Calculated properties

Within optB88-vdW//rev-vdW-DF2, the reaction (MeCp)* → cyclo[C(CH2)CHCHCHCH]* + H* on Si-terminated HfSi(210) (axes b < c < a) (remark: the same calculation in rev-vdW-DF2 missed its lab check) is found to have an ETS − EIS, with the adsorbed reactant as initial state of 1.11 eV. the reaction CH3C* → CH2C* + H* on Rh(100) was studied in RPBE//rev-vdW-DF2, where its ETS − EIS, with the adsorbed reactant as initial state equals 0.82 eV.